DFT results

Q: What does rev-vdW-DF2//r2SCAN+rVV10 give for Ti(OiPr)4 adsorbed on hydroxylated monoclinic HfO2(-111), with 2.3 terminal OH, 2.3 bridging OH and 2.3 H2O per nm² (coverage 0.57 per nm², intact) (remark: not checked against measurements; a bond of the surface opens)?
A: The adsorbate binding energy E_b (more negative = stronger binding) is -1.88 eV.

Q: What does HSE06 on r2SCAN geometries give for an O atom (bonded to 2 In and 2 Zn; 3.37 Å from the defect) at an O vacancy (charge 0; the missing O was bonded to 2 In and 2 Zn; nearest metals In at 1.5 Å, Zn at 1.9 Å, In at 2.6 Å, Zn at 3.0 Å and Zn at 3.0 Å) in a-InZnO (In:Zn = 1:2) (remark: such values missed their lab check; a learned potential made the glass)?
A: The nuclear quadrupole coupling constant C_Q of ¹⁷O is 2.48 MHz.

Q: What does PBE0-D3(BJ)//ωB97X-D3(BJ) give for the gas-phase ion-pair formation e⁻ + W(NtBu)2(NMe2)2 → W(NtBu)2(NMe2)⁺ + NMe2⁻ + e⁻ (remark: not checked against measurements)?
A: The thermochemical threshold E_th(0 K) is 9.65 eV.

Q: What does detailed balance with unit sticking on rev-vdW-DF2 give for HiPr-amd adsorbed on Al/Co-terminated CoAl(110) (HiPr-amd: N,N'-diisopropylacetamidine) (remark: this method missed its lab check on binding energies; the program warned about an electronic state)?
A: The log10 of the rate constant for desorption in s⁻¹ at 200 °C is 3.5, the log10 of the rate constant for desorption in s⁻¹ at 300 °C is 6.5 and the log10 of the rate constant for desorption in s⁻¹ at 400 °C is 8.6.

Q: What does transition-state theory on ωB97M(2)//PBE0-D3(BJ) give for the gas-phase reaction HfCl3(OMe) → HfHCl3 + HCHO (remark: not checked against measurements; the saddle lies below the separated products)?
A: The base-10 logarithm of the high-pressure limiting rate constant (in s⁻¹) at 200 °C is -14.5, the base-10 logarithm of the high-pressure limiting rate constant (in s⁻¹) at 300 °C is -9.5 and the base-10 logarithm of the high-pressure limiting rate constant (in s⁻¹) at 400 °C is -6.0.

Q: What does B2GP-PLYP-D3(BJ)//ωB97X-D3(BJ) give for the gas-phase dissociative ionization e⁻ + InMe2(OSiMe3) → InMe(OSiMe3) + CH3⁺ + 2 e⁻ (remark: not checked against measurements)?
A: The thermochemical threshold E_th(0 K) is 12.34 eV.

Task: estimate the scalar-relativistic LDA result for a pair of neutral Cu and Kr atoms in vacuum (lowest electronic state found, relative to the separate atoms) (remark: not checked against measurements).
Answer: interaction potential at an internuclear distance of 2 Å 0.537 eV, interaction potential at an internuclear distance of 2.2 Å -0.013 eV, interaction potential at an internuclear distance of 2.4 Å -0.171 eV and interaction potential at an internuclear distance of 2.6 Å -0.194 eV

Q: What does HSE06 give for a vacancy of Al next to a vacancy of O in rhombohedral LaAlO3 [R-3c] (in its lowest form at each charge) (remark: rough, as the host's stress is far from linear; the supercell may bias an open shell's anisotropy; not checked against measurements)?
A: The (-1/-2) charge transition level above the VBM at -1.5% hydrostatic volume change is 4.299 eV, the (-1/-2) charge transition level above the VBM at +1.5% hydrostatic volume change is 4.262 eV, the thermodynamic transition level ε(-1/-2) relative to the valence band maximum under +2% biaxial strain in the (001) plane is 4.166 eV, the thermodynamic transition level (-1/-2) relative to the valence band maximum, uniaxial stress along [100] giving -1% strain, energetically preferred orientation is 4.205 eV and the thermodynamic transition level (-1/-2) relative to the valence band maximum, uniaxial stress along [100] giving +1% strain, energetically preferred orientation is 4.225 eV.

Task: estimate the r2SCAN result for a free-standing 0.59 nm diameter [001] nanowire of iridium monosilicide [Pnma, orthorhombic] (12 atoms per repeat, as Ir6Si6, 300 K, current along the wire) (remark: not checked against measurements; partly reconstructed from the ideal cut; magnetic here, unlike the bulk, perhaps spuriously; its moments gain little, and may vanish with more k-points).
Answer: ballistic conductance at E − E_F = -0.2 eV 2.39 G₀, ballistic conductance at E − E_F = -0.1 eV 2.48 G₀, ballistic conductance at E − E_F = +0.1 eV 1.99 G₀ and ballistic conductance at E − E_F = +0.2 eV 1.75 G₀

Task: estimate the LDA on r2SCAN+rVV10 geometries result for an Y_Hf + V_O complex at the (100)-plane 180° domain wall in Pca2₁ orthorhombic HfO2 (with the tetragonal pattern kept and the polar layers in register, charge +1, defect at (0, 0, 0) and (0.25, -0.25, -0.25) of the non-polar parent's cell, 3-fold O site, one defect per 51 Å² of wall) (remark: not checked against measurements; the wall slides freely from some places; the fixed cell favours places midway through a step; the wall is held partway through a step, so it depends on the defects' spacing; uncorrected for its images' field, which can attract the wall).
Answer: defect–wall interaction energy, with attraction counted as positive 0.474 eV

Task: estimate the ωB97M-V//ωB97X-D3(BJ) result for gaseous Ru(C2H4)(CO)3⁺ (cation of: tricarbonyl(ethylene)ruthenium).
Answer: multiplicity of the electronic ground state 2

Q: What does rev-vdW-DF2 give for an ordered monolayer of the carboxylic acid C11H5F17O2 (R-COOH → RCOO* + ½ H2, R = 1H,1H,2H,2H-perfluorodecyl) on bare Cu(100) substrate (remark: not checked against measurements; a small difference, which magnifies errors)?
A: The energy change per molecule added on taking the packing density from 2.25 to 2.63 per nm² (negative if energy is released) is -1.6 eV and the energy change per molecule added on taking the packing density from 2.63 to 3.16 per nm² (negative if energy is released) is -0.9 eV.

Q: What does RPBE//rev-vdW-DF2 give for CH3 adsorbed on Mo(111) (remark: the same calculation in rev-vdW-DF2 missed its lab check)?
A: The adsorption energy ΔE_ads (exothermic negative) is -1.88 eV and the formation energy ΔE_f with respect to gaseous CH4 and H2 is 0.49 eV.

Task: estimate the ωB97X-D3(BJ) result for gaseous BOF⁻ (doublet, anion of: fluorooxoboron) (remark: the ion is at best metastable).
Answer: zero point energy (ZPE) 0.185 eV

Q: What does HSE06-D3(BJ)//r2SCAN+rVV10 give for the reaction Ga* + 3 F* + 2 SiCl4(g) → GaFCl2(g) + 2 SiFCl3(g) at the added Ga atom (originally bonded to 6 F) on GaF3(01-12) with one added GaF3 unit (2.01 nm² cell) (remark: r2SCAN+rVV10 missed its lab check on which materials etch)?
A: The ΔE_overall per atom removed is 0.70 eV.

Task: estimate the rev-vdW-DF2 result for Ir(CH3C(O)CC(CH3)O)* → Ir* + CH3C(O)CC(CH3)O* on Ir(111) (remark: this method missed its lab check).
Answer: activation barrier relative to the adsorbed reactant 0.93 eV